Simulation summary

DFT-PBE gives Nb$_2$CN in Pmm2 a mean density of states in a window of roughly ±0.4 eV centred on E$_F$ of 0.513 states/eV per atom. DFT-r2SCAN predicts that Ni$_3$O$_4$ in I4$_1$/amd has a mean density of states in a window of roughly ±0.4 eV centred on E$_F$ of 0.603 states/eV per atom, a spin polarization around the Fermi energy of 26.49 % and a maximum site-projected spin moment of 1.728 Bohr magnetons. DFT-PBEsol predicts that a (11$\bar{2}$0)-oriented surface of MgZnO$_2$ in R3m (8.1 Å thick film) has an electron affinity χ of 3.63 eV. DFT-r2SCAN predicts that GaAl$_2$PAs$_2$ in Cm has an a-axis lattice constant of 13.14 Å, a b-axis lattice constant of 3.964 Å and a c of 5.603 Å. optB88-vdW predicts that a two-dimensional (2D) nanosheet of antimony trisulfide in R$\bar{3}$m (1 ML) has an electron affinity χ of 5.27 eV. PET-OMAD-S (machine-learned potential) predicts that phosphorus substituting for silicon (site 6 of 8) in Ge$_3$Si$_4$ in Imm2 (site fraction 1/16) has an energy of substitution of 0.26 eV. DFT-PBE gives Mg$_4$Zn$_4$TeSe$_7$ in Pm a harmonic average of the effective mass of holes over crystal directions of 0.509 mₑ and a mixing energy relative to MgZnSe$_2$ and MgZnTe$_2$ in the P3m1 structure of 21.84 meV per atom. DFT-PBE gives a (010)-oriented surface of Sn$_3$SiGe$_2$C$_6$ in Cm (5.1 Å thick film) an avg. NN distance r$_{NN}$ of 1.888 Å, a vertical distance between the film's topmost and bottommost nuclei of 3.779 Å and a shortest interatomic contact of 1.531 Å.